Simulation summary

According to hybrid DFT (HSE06), NbMo2SiC4 [P3m1] (P3m1 order with 20% unlike pairs) has a calculated band gap of 0.00 eV. At the hybrid DFT (HSE06) level, the copper zinc chloride Cu2ZnCl4 [I-42m] shows a calculated band gap of 3.14 eV. At the DFT (r2SCAN) level, SrIrGe3 [I4mm] (-0.75% uniaxial strain along [110]) shows a density of states within about 0.2 eV of the Fermi level of 0.324 states/eV per atom, an energy relative to the unstrained cell of 0.456 meV/atom and a uniaxial stress, positive in tension of -0.860 GPa. At the DFT (r2SCAN) level, Ni3AgCu2Al2 [Pmmm] shows an energy of formation of -0.25 eV per atom. According to DFT-PBEsol, the potassium lithium tin chloride KLiSn4Cl10 [I422] (at 4.5 gigapascals) has a calculated band gap of 2.57 eV. At the DFT (r2SCAN) level, In4Sn4SbP3 [P-43m] shows a density of 5.589 g/cm³, a mean distance to the nearest neighbour of 2.978 Å, a lattice constant a of 6.989 Å and a mean distance from the P site to its 4 nearest neighbours of 2.979 Å. At the rMS-RPBEl level, Pd5Ni4 intermetallic [Immm] (AFM stacking of FM (100) layers) shows a net moment of 0.00 μB per atom. At the hybrid DFT (HSE06) level, RuGa2 [Fddd] (+1% biaxial strain in the (001) plane, other dimensions held) shows a mean distance to the nearest neighbour of 2.562 Å, a shortest distance from Ga to its first shell of neighbours of 2.562 Å and a longest distance from Ga to its first shell of neighbours of 2.819 Å.